{"formula": "ordered TiBr1.5Cl0.5I", "sg": "Pm, #6", "case": "under +1.5% shear between [001] and [010]", "xc": "HSE06+D3", "theoretical band gap [eV]": 1.6}
{"formula": "ordered Y3Sc0.5Ga0.5N4", "sg": "P2/m, #10", "xc": "LAK", "theoretical band gap [eV]": 1.0}
{"formula": "V7Ni", "sg": "I4/mmm, #139", "xc": "MEAM (force field)", "elastic constant C44 [GPa]": 74.06, "Poisson's ratio (Hill average)": 0.332, "longitudinal speed of sound in a polycrystal [km/s]": 6.316, "transverse speed of sound in a polycrystal [km/s]": 3.164, "elastic Debye temperature [K]": 446.9}
{"formula": "Al2NAs", "sg": "R-3m, #166", "xc": "PBEsol", "volume [Å³ per atom]": 15}
{"formula": "Mg3Cd2Zn3O8", "sg": "Cm", "xc": "HSE06@PBE", "theoretical band gap [eV]": 2.1}
{"formula": "WTiCrC3", "sg": "P-6m2", "case": "P-6m2 order with 0% unlike pairs", "xc": "PET-OMat-S (machine-learned potential)", "energy relative to the P3m1 order [meV/atom]": 26.12}
{"formula": "PAsTe3", "sg": "P2_1/m, #11", "xc": "r2SCAN", "formation energy [eV per atom]": 0.1}
{"formula": "GdNi2P2", "sg": "I4/mmm", "case": "+1.6% uniaxial strain along [100], other dimensions held", "xc": "PBEsol+DMFT", "largest lasting moment of a d shell in the paramagnet [μB]": 0.035, "largest instantaneous moment of a d shell [μB]": 0.969, "mass enhancement of the quasiparticles": 1.150}
{"formula": "Ga2CuAgO4", "sg": "P-6m2, #187", "xc": "PBEsol", "remark": "doubtful", "mean electronic relative permittivity": 6.128, "long-wavelength refractive index (mean over directions)": 2.475}
{"formula": "Co8Ge", "sg": "I4/mmm, #139", "xc": "PET-OMat-S (machine-learned potential)", "remark": "without LO-TO splitting", "highest zone-center phonon frequency [cm⁻¹]": 259}
{"formula": "Co2Pd2Pt", "sg": "I4mm, #107", "case": "keeping the Co2Pd2Ni lattice", "xc": "optPBE-vdW", "net magnetic moment [μB per atom]": 0.8}
{"formula": "CoPt2Ni5", "sg": "Cmmm", "xc": "PET-OMat-S (machine-learned potential)", "bulk modulus [GPa]": 193}